Computed values

[DFT (r2SCAN)] TiHf2C3 (P-3m1), interstitial Ni atom: difference in total cell magnetic moment (with minus without one interstitial Ni atom) = 0.00 Bohr magnetons
[r2SCAN+rVV10] Na3SF (Pnma): computed energy gap = 3.26 eV